Simulation summary

DFT (r2SCAN) run on cubic BP, interstitial F atom (F(i)) finished: Q_Bader(F), q = +1 = -0.90 e, Q_Bader(F), q = 0 = -0.88 e, Q_Bader(F), q = -1 = -0.83 e
RPBE//r²SCAN+rVV10 run on bare (111)-oriented bixbyite In2O3 surface, etch step HCl(g) → Cl (on 2 In) + H (on 1 O) (HCl splitting its H-Cl bond, starting over In and O), periodic slab with a lateral area of 1.78 nm² (remark: not checked against measurements) finished: product energy minus the sum of the isolated reactant energies = -1.88 eV
ωB97M-V//ωB97X-D3(BJ) run on reactant complex of the gas-phase abstraction MoH2Cp2 + OH → MoHCp2 + H2O, total electron spin 1/2 (remark: not checked against measurements) finished: ΔH_298 with respect to the isolated reactants = -123.1 kJ/mol
PBEsol ΔSCF on r²SCAN+rVV10 geometries run on hydroxyl-covered monoclinic HfO2(-111) with OH densities of 2.3 nm⁻² (terminal) and 2.3 nm⁻² (bridging), O atom (in C9H17HfN2O3; bonded to O and C; one of 2 alike) of the adsorbed product of the step O-Hf(C5H5)(NMe2)2* + O3 → O-Hf(NMe2)2(C5H5O3)* (earlier: HfCp(NMe2)3 binds at O-H and loses NMe2 as HNMe2), at a coverage of 0.76/nm² (remark: not checked against measurements; the product may have lower forms; less sure, as electrons probably drifted into a level that the hole pulls down) finished: O 1s core-level shift (CLS) from O bonded to O in the free O3 molecule = -3.32 eV
PBE0-D3(BJ) run on gas-phase reaction Bi(NEt2)3 → Bi(NEt2)2 + NEt2 (remark: not checked against measurements) finished: bond dissociation enthalpy at 298 K = 174.7 kJ/mol, ΔS_rxn at 298 K and 1 bar = 214 J/(mol K)
CCSD(T)//ωB97X-D3(BJ) run on abstraction ZrCl4(g) + SiCl3(g) → ZrCl3(g) + SiCl4(g) (remark: the same calculation in ωB97M-V missed its lab check on transition metals' reaction enthalpies) finished: 298 K reaction enthalpy = 19.0 kJ/mol
PBE0-D3(BJ) run on gas-phase reaction Sb(tBu)3 → SbH(tBu)2 + Me2C=CH2 (remark: not checked against measurements) finished: ΔH_298K for the reaction = 74.8 kJ/mol, ΔS_rxn at 298 K and 1 bar = 203 J/(mol K)
r²SCAN+rVV10 run on Gd-doped tetragonal (P42/nmc) Hf0.5Zr0.5O2 with Gd on 12.5% of cation sites and compensating vacancies on 3.12% of O sites, epitaxially strained to the (111) plane of the polar phase at -2% biaxial strain, in its own lowest-energy orientation, single Hf14Zr14Gd4O62 SQS (remark: the tetragonal cell is distorted, and is tetragonal only on average; nearer to cubic than to tetragonal) finished: effective coordination number (ECN) of Gd = 7.5, average bond distance of Gd to its bonded neighbors = 2.342 angstrom, effective coordination number (ECN) of Hf = 6.8, average bond distance of Hf to its bonded neighbors = 2.130 angstrom, effective coordination number (ECN) of Zr = 6.9, average bond distance of Zr to its bonded neighbors = 2.159 angstrom
HSE06 band edges on the r²SCAN+rVV10 line-up run on (0001)-oriented wurtzite GaN between short-circuited tantalum-terminated TaN(111) electrodes, 8 cation layers thick, rock-salt TaN strained to match the film, single domain (remark: this method missed its lab check; an interface reacted; a band edge is near the Fermi level in r2SCAN+rVV10, so carriers may spill into the film; in GaN, electron barriers came out too high and hole barriers too low) finished: conduction-band offset from the electrode Fermi level (P away from the interface) = 0.91 eV, electron barrier height for polarization directed toward the interface = 0.49 eV, p-type Schottky barrier with polarisation pointing away from the interface = 2.37 eV, p-type SBH (polarization into the interface) = 2.79 eV
DFT (r2SCAN) run on an O vacancy with added NH near the interface of amorphous SiO2 on amorphous InGaZnO4 (model 2), 2.3 Å into the amorphous InGaZnO4 from interface 1 (remark: one site in one model; shallow levels aren't counted; the passivant doesn't stay bonded at the defect; includes a wider rearrangement of the stack) finished: thermodynamically stable charge state with EF at the valence band maximum of amorphous InGaZnO4 = 4 e, stable charge state with the Fermi level at the conduction band minimum of a-InGaZnO4 = 0.00 e
transition-state theory on optB88-vdW//r²SCAN+rVV10 run on Si(110) slab with one H adsorbed on each Si atom of the top layer, butanethiol adsorbed, 1.25 nm² surface unit cell, gas-phase pressure of 10 Pa (remark: not checked against measurements) finished: log10 θeq of the intact molecule at 250 °C, neglecting reactions = -8.1
LAK on r²SCAN geometries run on In-Ga-Zn oxide (amorphous, 1:2:1 metal atomic ratio), Zn atom (bonded to 4 O; to 5 O without the defect; 3.36 Å from the defect) at an O vacancy (charge 0; the missing O was bonded to 1 In and 2 Ga; nearest metals In at 1.6 Å, Ga at 1.7 Å, Ga at 2.9 Å, In at 3.1 Å and Zn at 3.4 Å) (remark: such values missed their lab check; a learned potential made the glass; includes a lasting rearrangement of the glass; the sign means little, as η is near 1) finished: C_Q(⁶⁷Zn) = 35.5 MHz
HSE06 on r²SCAN geometries run on amorphous Ga2O3, Ga atom (bonded to 4 O; 3.40 Å from the defect) at an O vacancy holding one H (charge +1; as H on metal; the missing O was bonded to 3 Ga; nearest metals Ga at 1.9 Å, Ga at 2.2 Å, Ga at 2.3 Å, Ga at 3.3 Å and Ga at 3.7 Å) (remark: such values missed their lab check; a learned potential made the glass) finished: ⁷¹Ga NMR quadrupolar coupling parameter C_Q = 11.8 MHz
CCSD(T)//ωB97X-D3(BJ) run on dissociative attachment process e + ScCl3(CO) → Cl + ScCl2(CO)⁻ in the gas phase (remark: not checked against measurements; a ground state's spin is unsure) finished: thermodynamic energy threshold E_thr at 0 K = 3.71 eV
DFT (r2SCAN) run on In-Ga-Zn oxide (amorphous, 5:1:6 metal atomic ratio), O atom (bonded to 3 In and 1 Ga; 3.42 Å from the defect) at an O vacancy (charge +2; the missing O was bonded to 2 In and 2 Zn; nearest metals Zn at 1.9 Å, In at 2.2 Å, In at 2.3 Å, Zn at 2.6 Å and Ga at 3.2 Å) (remark: such values missed their lab check; a learned potential made the glass; the sign means little, as η is near 1) finished: C_Q(¹⁷O) = -1.69 MHz, electric field gradient asymmetry parameter = 0.93
LAK + Boltzmann transport with a constant mean free path run on La4C2Cl5 [Immm], r2SCAN structure, axes a < b < c (remark: the same calculation in r2SCAN missed its lab check; without dispersion, so weakly bound layers or chains may lie too far apart; a component's sign depends on the scattering that is assumed; may not be converged; so anisotropic that a polycrystal's value can lie far from the mean; numerically unsure, as it hardly conducts in one direction) finished: ordinary Hall coefficient R0 at 295 K in a weak field parallel to a (negative for electron-like carriers) = 3.68 ×10⁻¹⁰ m³/C, ordinary low-field Hall coefficient RH for B ∥ b at 295 K (negative for electrons) = -24.0 ×10⁻¹⁰ m³/C, ordinary weak-field Hall coefficient at 295 K with the field along the c axis (negative for electron-like carriers) = -9.09 ×10⁻¹⁰ m³/C, direction-averaged ordinary low-field Hall coefficient RH at 295 K (negative for electrons) = -9.80 ×10⁻¹⁰ m³/C
DFT-PBEsol run on ZrB2 [P6/mmm], AlB2-type phase, under pure shear stress on (0001) along [2-1-10] (remark: not checked against measurements; in r2SCAN an instability sets in before the peak) finished: shear strain (engineering) at peak stress = 28 %
LAK ΔSCF on r²SCAN geometries run on amorphous In-Zn-O with In:Zn = 1:2, metal with a share of the trapped electrons at an O vacancy (charge 0) (remark: not checked against measurements; a learned potential made the glass; some sites may ionize in a larger cell; some sites aren't minima in HSE06; some sites include a lasting rearrangement of the glass) finished: mean shift in In 3d core-electron binding energy (ΔCEBE) across the 3 sites whose first coordination shell is 5 O, measured from the In average in the defect-free film = -0.51 eV
rev-vdW-DF2 run on the reaction CH3CHC* → CH2CHC* + H* on Al-terminated θ-CuAl2(001) (remark: this method missed its lab check) finished: forward activation barrier from the adsorbed reactant = 1.01 eV
ωB97M-V//ωB97X-D3(BJ) run on gaseous Te(OMe), name: methoxotellurium finished: cation relaxation energy (E_relaxed − E_neutral geometry) = -0.12 eV, energy change on structural relaxation of the anion after vertical electron attachment = -0.14 eV
optB88-vdW//rev-vdW-DF2 run on reaction Ru(tmm)(CO)3(g) + 1/4 chd(g) → Ru(s) + 2/3 C6H6(g) + CH3CCH(g) + 3/2 CO2(g), chd: 1,3-cyclohexadiene, tmm: trimethylenemethane (remark: this method missed its lab check, putting depositions too far uphill) finished: ΔE_rxn (electronic) = 0.20 eV, reaction Gibbs energy at 200 °C with all gaseous species at partial pressures of 1 bar = -1.07 eV, reaction Gibbs energy at 300 °C with all gaseous species at partial pressures of 1 bar = -1.32 eV, reaction Gibbs energy at 400 °C with all gaseous species at partial pressures of 1 bar = -1.57 eV
optB88-vdW//rev-vdW-DF2 run on CH3CH(CH3)NCHC(a) → CH3C(CH3)NCHC(a) + H(a) on the Si-terminated (111) face of CoSi2 (remark: the same calculation in rev-vdW-DF2 missed its lab check) finished: forward activation barrier from the adsorbed reactant = 1.32 eV
DFT-PBEsol run on vacancy-compensated Ba-doped Pca2₁ HfO2, Ba on 3.12% of cation sites and vacancies on 1.56% of O sites, (001) film with εxx = εyy = -1% in the film plane, one Hf31BaO63 SQS supercell, all polar units switched together via the tetragonal phase (remark: not checked against measurements) finished: ΔEsw (switching barrier) = 87.6 meV per formula unit, E_reversed − E_initial (dopants fixed in place) = 50.8 meV per formula unit, Ps along c (ΔP/2) = 51.1 μC/cm2
binary-encounter-Bethe (BEB) theory on Hartree-Fock orbitals with an ωB97M-V threshold run on gaseous As(NH2), name: amidoarsenic (remark: not checked against measurements; a ground state's spin is unsure) finished: total cross section for ionization by electron impact at 50 eV = 6.57 Å², total cross section for ionization by electron impact at 70 eV = 6.66 Å², total cross section for ionization by electron impact at 100 eV = 6.26 Å², total cross section for ionization by electron impact at 200 eV = 4.74 Å², total cross section for ionization by electron impact at 500 eV = 2.69 Å², total cross section for ionization by electron impact at 1000 eV = 1.61 Å²
r²SCAN on r²SCAN+rVV10 geometries run on isolated Al2O3(010) slab of 3 cation layers built from the θ phase (C2/m), indices in the a, b, c = 11.8, 2.9, 5.6 Å setting, adsorbate-free (remark: not checked against measurements; the film left that phase as it relaxed, and what it became depends on the search) finished: slab energy in excess of the bulk crystal divided by the total area of both surfaces = 1.353 J/m^2, energy relative to the bulk α (corundum, R-3c) phase = 956.2 meV per cation, unsigned vacuum potential jump ΔV_vac between opposite faces = 0.00 eV
LAK on r²SCAN geometries run on In-Ga-Zn oxide (amorphous, 3:1:2 metal atomic ratio), 96 O atoms, quenched structure 4, no defects (remark: such values missed their lab check; a learned potential made the glass) finished: ¹⁷O C_Q magnitude averaged over all sites = 3.11 MHz, magnitude of the ¹⁷O quadrupole coupling constant C_Q averaged over the 34 atoms with 3 metal nearest neighbors = 4.29 MHz, magnitude of the ¹⁷O quadrupole coupling constant C_Q averaged over the 61 atoms with 4 metal nearest neighbors = 2.48 MHz
one-shot HSE06 on r²SCAN+rVV10 orbitals and geometries run on free-standing α-PbO2-type (Pbcn) TiO2(100) slab with 2 cation layers, indices in the a, b, c = 4.5, 5.5, 4.9 Å setting, adsorbate-free (remark: not checked against measurements; the film left that phase as it relaxed, and what it became depends on the search) finished: slab energy in excess of the bulk crystal divided by the total area of both surfaces = 1.168 J/m^2
r²SCAN+rVV10 run on wurtzite ZnO with 8.33% Be on the cation sublattice, (0001) film, +2% epitaxial strain, one Zn44Be4O48 SQS supercell, single-domain state (remark: this method missed its lab check) finished: effective piezoelectric coefficient d33,f of a clamped film along the film normal = 8.23 pm/V
DFT (r2SCAN) run on amorphous Ga-Zn-O with Ga:Zn = 1:5, O atom (bonded to 1 Ga and 2 Zn; 3.10 Å from the defect) at an O vacancy holding one H (charge +1; as H on metal; the missing O was bonded to 1 Ga and 2 Zn; nearest metals Ga at 1.9 Å, Zn at 2.0 Å, Zn at 2.6 Å, Zn at 2.8 Å and Zn at 2.9 Å) (remark: such values missed their lab check; a learned potential made the glass; includes a lasting rearrangement of the glass; the sign means little, as η is near 1) finished: C_Q(¹⁷O) = -3.86 MHz, electric field gradient asymmetry parameter = 0.92
PBEsol on r²SCAN+rVV10 geometries run on rutile TiO2 with 1 Hf for Ti in 8 formula units, (101) film clamped to the lattice of MoO2, space group P1, the ideal rutile cell's axes (remark: this method missed its lab check; for one orientation of the dopants) finished: clamped-ion permittivity ε∞,a = 6.12, bb component of the electronic dielectric tensor = 6.38, optical-frequency dielectric constant for E ∥ c = 7.90
ωB97M-V//ωB97X-D3(BJ) run on dissociative attachment process e + CFI → I + CF⁻ in the gas phase (remark: not checked against measurements) finished: thermodynamic energy threshold E_thr at 0 K = 1.40 eV
DFT (r2SCAN) run on InAs (F-43m) with Ge on 1.56% of the In sites (2.8×10²⁰ cm⁻³), periodic array of neutral dopants, at the undoped r2SCAN+rVV10 lattice, no spin-orbit coupling (remark: not checked against measurements) finished: free-electron density normalized to the dopant density (n/N_dop) = 1